DFT results

SrRuO3/t-PbTiO3 (P4mm)/SrRuO3 (001) junction with RuO2-terminated electrodes at zero bias (short circuit), 9 cation planes thick, ending in PbO, cubic perovskite SrRuO3 strained to fit the film, abrupt single-domain model, at the interface that the polarization points away from by r2SCAN+rVV10 (remark: not checked against measurements) => film–electrode spacing, measured from the outermost cations to the first electrode plane 2.18 Å, buckling of the first electrode layer 0.08 Å, areal charge density σ of the nearer electrode half from Bader analysis -0.52 e/nm², average Bader charge of the film's outermost O atoms -1.15 e, Δz_max of the film's O beyond its outermost cations 0.14 Å